First-principles data

compound; space group; system; theory; remark; result
AuCuPt2Sc4; R-3m, no. 166; 197Au Mössbauer spectroscopy; r²SCAN; -; "gold quadrupole splitting Δ -0.16 mm/s; Au-site V_zz -1.55 ×10²¹ V/m²; gold electric field gradient (EFG) asymmetry parameter 0.00"
ScSe2; C2/m, no. 12; -; HSE06 + spin-orbit coupling; -; Seebeck coefficient S of the undoped material at 900 K along the principal axis of lowest conductivity -31 μV K⁻¹
Ga4IrRh2Y; R-3m, no. 166; 193Ir Mössbauer spectroscopy; r²SCAN; -; "iridium quadrupole splitting Δ -0.41 mm/s; Ir-site V_zz -2.66 ×10²¹ V/m²; iridium electric field gradient (EFG) asymmetry parameter 0.00"
ilmenite-type magnesium metastannate; R-3, no. 148; point defect Gd_Mg; r2SCAN with HSE06 band edges; "further charges may be stable; 4f levels left out"; "trap level E_t − E_v (0/+) 4.47 eV; trap depth E_c − E_t (0/+) 0.04 eV"
In2O3 glass; -; point defect Ag_i, averaged over sites; HSE06; "this method missed its lab check; a learned potential made the glass; only 2 of 6 sites gave a value"; "vertical CTL (+3 → +2) vs. VBM 1.98 eV; unrelaxed charge transition level, energy below E_CBM, +3 → +2 in the +3 geometry 0.02 eV"
Cr3Rh5; Amm2, no. 38; -; r²SCAN; -; E_hull 5 meV atom⁻¹
SnO2 glass; -; point defect Mn_Sn, averaged over sites; HSE06; "this method missed its lab check; a learned potential made the glass"; "vertical CTL (-1 → 0) vs. VBM 0.71 eV; unrelaxed charge transition level, energy below E_CBM, -1 → 0 in the -1 geometry 1.62 eV; vertical CTL (-2 → -1) vs. VBM 1.79 eV; unrelaxed charge transition level, energy below E_CBM, -2 → -1 in the -2 geometry 0.50 eV"
Cr4IrW; F-43m, no. 216; -; r²SCAN; -; "Néel temperature 39 K; mean-field ordering temperature 75 K; T_CW -99 K"